Task: estimate the r2SCAN+rVV10 result for C10H6CrO5 in P-1.
Answer: elastic stiffness constant C44 7.1 GPa, elastic stiffness constant C55 7.3 GPa, elastic stiffness constant C66 5.4 GPa, elastic stiffness constant C14 2.9 GPa, elastic stiffness constant C15 -4.3 GPa and elastic stiffness constant C16 -3.3 GPa

Q: What does DFT (r2SCAN) give for YCrSi2 in Cmcm?
A: The elastic stiffness constant C44 is 82.2 GPa, the elastic stiffness constant C55 is 58.6 GPa and the elastic stiffness constant C66 is 78.1 GPa.